Simulation summary

According to transition-state theory on optB88-vdW//r2SCAN+rVV10, the reaction RuCp2 → C10H9Ru* + H* (by C-H scission; RuCp2 = bis(cyclopentadienyl)ruthenium) at a full inhibitor layer of pyridine (bound by pyridine → pyridine*; 2.5 per nm²) on clean Ru(0001) (1.57 nm² surface unit cell, gas-phase pressure of 10 Pa) (remark: not checked against measurements; the inhibitors move aside, over an unknown barrier; with estimated vibrations) has an Arrhenius activation energy of the surface reaction starting from the adsorbed state at 250 °C of 1.15 eV, a log10 of the rate constant from the adsorbed state in s⁻¹ at 250 °C of 1.0, a log10 of the back-reaction rate constant in s⁻¹ at 250 °C of 5.4 and a log10 of the reactive uptake coefficient at 250 °C of -8.1. According to HSE06-D3(BJ)//r2SCAN+rVV10, the etch step (*CH2)SiF2(CH3) + HCl(g) → *CH3 + SiClF2(CH3)(g) (HCl breaking the last Si-C back bond) on (101)-oriented α-cristobalite SiO2 with 4.9 single surface silanol groups per square nanometer (periodic slab with a lateral area of 1.63 nm²) (remark: not checked against measurements) has an adsorption energy ΔE_ads of the unreacted species (more negative = more strongly bound) of -0.46 eV, a reaction energy from separated reactants to separated products of -0.53 eV, an energy of the adsorbed products relative to the separated reactants of -1.00 eV and an E_des of the gaseous product of 0.47 eV. At the PBE0-D3(BJ)//ωB97X-D3(BJ) level, the dissociation of PFBr into PF and Br in the gas phase (remark: not checked against measurements) shows a bond strength (BDE, 0 K) of 2.94 eV. According to LAK on r2SCAN geometries, an O atom (bonded to 1 In and 2 Ga; 3.26 Å from the defect) at an O vacancy (charge 0; the missing O was bonded to 1 In and 2 Ga; nearest metals In at 1.5 Å, Ga at 1.8 Å, Ga at 2.5 Å, Ga at 3.4 Å and Ga at 3.7 Å) in amorphous In-Ga oxide (In:Ga = 1:5) (remark: such values missed their lab check; a learned potential made the glass) has a C_Q (e²qQ/h) of ¹⁷O of 4.93 MHz. At the r²SCAN level, Pd3Be [Cmcm] (r2SCAN structure, axes a < c < b) shows an average carrier speed at the Fermi level of 7.03 ×10⁵ m/s. At the PBE0-D3(BJ)//ωB97X-D3(BJ) level, the gas-phase ion-pair formation e⁻ + AlHMeCl → AlHMe⁺ + Cl⁻ + e⁻ (remark: not checked against measurements) shows a thermodynamic threshold (T = 0 K) of 8.24 eV. According to CCSD(T)//ωB97X-D3(BJ), the gas-phase dissociation SiCl(NHMe) → SiCl + NHMe (remark: not checked against measurements) has a bond strength (BDE, 0 K) of 4.31 eV. According to LDA on r2SCAN+rVV10 geometries, a free-standing (111) film of 5 cation layers cut from cubic (Fm-3m) HfO2 (with 4 H2O taken up on each face per 44 Å² cell) (remark: not checked against measurements) has a bulk energy of the parent phase with respect to monoclinic P21/c bulk of 166.0 meV per cation. According to harmonic transition-state theory on rev-vdW-DF2, RhH_ad → Rh_ad + H_ad on RhAl (110) (Al/Rh termination) (remark: this method missed its lab check on barriers) has a log10(k1/s⁻¹), forward step, T = 200 °C of 11.6, a log10(k1/s⁻¹), forward step, T = 300 °C of 11.9, a log10(k1/s⁻¹), forward step, T = 400 °C of 12.1 and a 300 °C reverse rate constant per site at unit coverages, log10(k/s⁻¹) of 11.9. At the r2SCAN+rVV10 level, the initially clean α-Al2O3(0001) surface after adsorption of 7.3 HF molecules per nm² (lateral cell area of 1.37 nm²) (remark: a rebuilt layer, which a real surface needn't reach; from a provisional projection) shows an initial mean ICOHP of the O–Al back bonds that survive modification, for surface O that ends up lifted and bonded to 2 added H of -6.94 eV and an avg. intact O-Al back-bond ICOHP (after modification, lifted surface O bonded to 2 added H) of -4.90 eV. At the spin-polarized r2SCAN+rVV10 on geometries relaxed without spin level, a short-circuited TiN(111)/Hf0.5Zr0.5O2(001)/TiN(111) capacitor with a polar Pca2_1 film and Ti-terminated electrodes (8 cation planes thick, ordered alloy, rock-salt TiN strained to fit the film, abrupt single-domain model, polarization counted from cubic fluorite, with 1 O removed for each outermost cation at its top interface, at the top electrode) (remark: the same calculation in r2SCAN+rVV10 missed its lab check; a band edge is near the Fermi level in r2SCAN+rVV10, so carriers may spill into the film; includes any change in the interface's bonding) shows a change in electron barrier height on polarisation reversal (pointing away from the electrode minus towards it) of 0.91 eV. According to PBEsol, the tetragonal (P42/nmc) phase of Hf0.5Zr0.5O2 doped with Gd on 12.5% of cation sites, with 3.12% of the O sites vacant for charge compensation (in-plane lattice fixed to the polar phase's (001) plane at +2% biaxial strain, most stable orientation of this phase, one Hf14Zr14Gd4O62 special quasirandom structure) (remark: the same calculation in r2SCAN+rVV10 missed its lab check; the tetragonal cell is distorted, and is tetragonal only on average) has an average low-frequency dielectric constant at constant strain of 31.1, an ε⊥ at constant strain (4-fold axis in-plane) of 32.4, a smallest principal static relative permittivity, strain-clamped of 25.3, a middle eigenvalue of the static dielectric tensor at fixed strain of 30.8 and a maximum principal static dielectric constant, strain-clamped of 37.2. According to RPBE + defect scattering theory, Al on the Ca site (Al_Ca) in Al4Ca [I4/mmm] (remark: not checked against measurements) has a Δρ0,avg/c in the dilute limit of 8.81 μΩ cm per at.%. According to ωB97M-V/C-PCM//B3LYP-D4, the aqueous reaction H3PO4 + Si(OH)3(NHSiF3) → SiF3(NH2) + Si(OH)3(OP(O)(OH)2) (undissociated molecules at 1 mol/L in pure water, no explicit solvent) (remark: checked against only a few measurements) has a free-energy change ΔG from reactants to products at 25 °C of -41.9 kJ/mol. According to r2SCAN ΔSCF, an O atom (neighbours Ga at 1.86 Å (which has 3 O), Zn at 1.89 Å (3 O), In at 2.11 Å (5 O); 2.09 Å from the defect) at an O vacancy holding one H (charge +1; as H on metal; the missing O was bonded to 2 In, 1 Ga and 1 Zn; nearest metals Ga at 1.8 Å, In at 2.1 Å, Zn at 2.5 Å, In at 2.5 Å and In at 3.6 Å) in amorphous phase of In-Ga-Zn-O with 2:3:1 cation stoichiometry (remark: not checked against measurements; a learned potential made the glass; without the cell's charged background, about 0.2 eV higher per unit of positive charge) has a ΔEB(O 1s) with respect to the pristine-film O average of 0.26 eV. According to PBE0-D3(BJ)//ωB97X-D3(BJ), the ionizing collision of an electron with a free CI3 molecule producing CI2 + I⁺ + 2e (remark: not checked against measurements) has a thermodynamic threshold (T = 0 K) of 12.45 eV. At the r²SCAN level, a Zn atom (bonded to 4 O; 3.49 Å from the defect) at an O vacancy (charge +2; the missing O was bonded to 2 Ga and 1 Zn; nearest metals Zn at 2.0 Å, Ga at 2.2 Å, Ga at 2.3 Å, Ga at 2.5 Å and Ga at 3.3 Å) in amorphous phase of In-Ga-Zn-O with 2:1:1 cation stoichiometry (remark: such values missed their lab check; a learned potential made the glass) shows a ⁶⁷Zn quadrupole coupling constant (C_Q) of 5.6 MHz and a quadrupole asymmetry parameter η of 0.63. According to rev-vdW-DF2, atomic N adsorbed on bare cubic TaN(100), distorted (coverage 0.65 per nm²) (remark: the thin slab distorts; the surface is metastable, as it has a lower form; a bond of the surface opens) has a shortest bond from adsorbate N to surface Ta of 1.73 Å. At the B2GP-PLYP-D3(BJ)//ωB97X-D3(BJ) level, gas-phase GeCl3(NC4H8) fragmentation yielding GeCl3 and NC4H8 (ligand: pyrrolidino) (remark: not checked against measurements) shows a bond strength (BDE, 0 K) of 3.16 eV. At the r2SCAN+rVV10 level, Te-site CN substitutional in a freestanding trigonal-prismatic (2H) MoTe2 monolayer (remark: a lower bound, as the guest's own compounds aren't counted; not checked against measurements) shows a formation energy of the neutral defect under Mo-rich conditions, with C from graphite and N from N2 gas of 2.00 eV and a formation energy of the neutral defect under Te-rich conditions, with C from graphite and N from N2 gas of 2.33 eV. According to r2SCAN+rVV10, the reaction B2H6 → B2H5* + H* (opening one of the surface's Si-Si bonds) on Si(100)-(2×1), with one H on each dimer atom (1.18 nm² cell) has an interatomic distance across the newly formed B–Si bond in the relaxed product of 2.14 Å and an interatomic distance across the newly formed H–Si bond in the relaxed product of 1.48 Å. At the PBE0-D3(BJ)//ωB97X-D3(BJ) level, the ionizing collision of an electron with a free WS3 molecule producing WS2 + S⁺ + 2e (remark: not checked against measurements; a ground state's spin is unsure) shows a thermodynamic threshold (T = 0 K) of 15.13 eV. At the LAK on r2SCAN geometries level, an O atom (neighbours Zn at 1.91 Å (which has 5 O), Zn at 1.96 Å (4 O), In at 2.06 Å (5 O); 2.45 Å from the defect) at interstitial H (charge 0; as H on metal; nearest metals Zn at 1.7 Å, Zn at 2.0 Å, Zn at 3.0 Å, Zn at 3.2 Å and In at 3.3 Å) in amorphous phase of In-Ga-Zn-O with 1:1:4 cation stoichiometry (remark: a learned potential made the glass; the structure isn't a minimum in HSE06; this form is never the stable one in HSE06) shows a Fermi contact coupling A_iso of ¹⁷O of -38.3 MHz, a ¹⁷O hyperfine tensor eigenvalue closest to zero of -25.3 MHz, an intermediate-magnitude principal value of the ¹⁷O hyperfine tensor of -25.4 MHz and a largest-magnitude ¹⁷O A-tensor principal component of -64.2 MHz. According to rev-vdW-DF2, pyrrole adsorbed on TiN(111), with a full layer of O in the places of the next N (adsorbed without dissociation, 1.08/nm²) (remark: not checked against measurements; an idealized termination; a bond of the surface opens) has an adsorption energy (negative if bound) of -0.49 eV. At the r2SCAN ΔSCF on HSE06 geometries level, an Al atom (bonded to 1 O at 1.72 Å and 3 N at 1.81 to 1.94 Å; 0.8 Å into the amorphous Si3N4 from the interface) in a stack of amorphous Al2O3 on amorphous Si3N4 (remark: atoms' shifts narrowly missed their lab check; one small model of the interface; the frozen core made Al's shifts 12% off in test molecules; the band offset between the layers probably has the wrong sign) shows a ΔEB(Al 2p) referenced to the average line position inside the a-Al2O3 layer of -1.71 eV. According to r2SCAN+rVV10, an M-phase (P21/c) ZrO2 (110) film with 8 layers of metal ions and vacuum on both sides (1 O replaced by NH on each surface per 39 Å² cell) (remark: not checked against measurements) has a vertical distance from cation layer 1 to cation layer 2, counted from the surface and averaged over the upper and lower faces of 1.294 Å, a vertical distance from cation layer 2 to cation layer 3, counted from the surface and averaged over the upper and lower faces of 2.262 Å, a vertical distance from cation layer 3 to cation layer 4, counted from the surface and averaged over the upper and lower faces of 1.447 Å and a vertical distance from cation layer 4 to cation layer 5, counted from the surface and averaged over the upper and lower faces of 2.182 Å. At the r2SCAN+rVV10 level, the reaction Si-Si + NH3 → Si-NH2 + H-Si of one molecule with one Si-Si bond in SiOₓ (amorphous, x = 1.5, cell formula Si44O66) (at one 2.42 Å bond picked for a low transition state, with the attacked Si bonded to 2 O and 2 Si, and the leaving Si to 2 O and 2 Si at angles of 101°, 105° and 125° to the bond, at the transition state) (remark: the glass is a bond-switching model; the search may have missed a lower form) shows an imag. freq. (rest of host fixed) of 203 cm^-1, an interatomic distance between the attacked and leaving silicon atoms of 3.35 Å, a distance from the molecule-derived N to the attacked Si site of 1.89 Å, a distance between the attacking molecule's nitrogen and the transferring hydrogen of 1.08 Å and a distance d(Si–H) between the leaving and transferred atoms of 2.10 Å. According to ωB97M-V//ωB97X-D3(BJ), the gas-phase dissociation InH2(OMe)⁺ → InH(OMe) + H⁺ (remark: not checked against measurements) has a ΔE_diss(0 K) of 7.70 eV. At the CCSD(T)//ωB97X-D3(BJ) level, the dissociation of an isolated MgCl(OH) molecule into Mg(OH) and Cl⁻ upon capture of a free electron (remark: not checked against measurements) shows a thermodynamic threshold (T = 0 K) of 1.28 eV. According to RPBE//r2SCAN+rVV10, the reaction Si2H6(g) → SiH3* + SiH3* (dissociative adsorption) at the two atoms of one dimer (bare Ge and bare Ge) on otherwise Cl-covered Ge(001)-2×1 (2.56 nm² cell) (remark: not checked against measurements) has an E_ads of the unreacted molecule (negative = bound) of 0.09 eV and an E_rxn (product vs. separated reactants) of -0.98 eV. According to PBEsol, the step running along the [001] direction on the (110) facet of Mo [Im-3m] (unreconstructed monolayer-high step modeled by a (210) vicinal slab with 6.6 Å terraces, at the Mo site having 11 neighbors within a radius of 3.25 Å) has a displacement Δz from the ideal bulk site along the outward normal of the vicinal surface of -0.04 Å, a mean signed deviation of bond lengths from their bulk values of -0.3 % and a centroid of the occupied d-projected DOS with respect to EF of -2.24 eV. At the RPBE//rev-vdW-DF2 level, the reaction AlCpCl2* → AlCpCl* + Cl* on Al-terminated Al3Ta(110) (remark: the top lies below the separated reactants or products) shows an ETS − EIS, with the adsorbed reactant as initial state of 0.29 eV and an energy of the activated complex relative to the reactant in the gas phase of -0.85 eV.